Computed values

compound & case & theory & remark & ²⁷Al Fermi contact coupling A_iso [MHz] & b(²⁷Al) = (A_∥ − A_iso)/2 [MHz] \\
\hline
aluminum nitride & Al-site Hf adjacent to Al-site Ti, charge 0, spin 1, about C1 symmetry, nucleus: Al with 4 N at 1.86 to 1.91 Å, 3.2 Å from the atom with the most spin & r2SCAN on HSE06 geometries & the isotropic part lacks core polarization & 10.6 & 0.82 \\